DFT results

r²SCAN gives TiSi3O8 (Immm) a mean distance from Si to its 6 nearest neighbours of 1.800 Å.
r²SCAN predicts that Ti6Si3N2 (C2/m) has a mean distance from Si to its 6 nearest neighbours of 2.628 Å.
r²SCAN predicts that Zr4Ta2Si5 (C2/m) has a mean distance from Si to its 6 nearest neighbours of 2.615 Å.